Task: estimate the r2SCAN result for Al on Hf's site near the interface of amorphous HfO2 on amorphous Al2O3 (1.1 Å into the amorphous HfO2 from interface 2, at a site bonded to 6 O) (remark: one site in one model; a metastable level in HSE06; the glass itself may hold the carrier; the same calculation in HSE06 missed its lab check).
Answer: thermodynamic charge-state transition energy (0/-1) measured from the valence band top of amorphous HfO2 0.41 eV

Task: estimate the r2SCAN result for a single oxygen vacancy co-decorated with H and F near the amorphous HfO2/amorphous SiO2 heterointerface (d_int = 0.3 Å (in a-HfO2, from interface #1)) (remark: one site in one model; a metastable level in HSE06; the same calculation in HSE06 missed its lab check).
Answer: thermodynamic charge-state transition energy (-1/-2) measured from the valence band top of amorphous HfO2 3.34 eV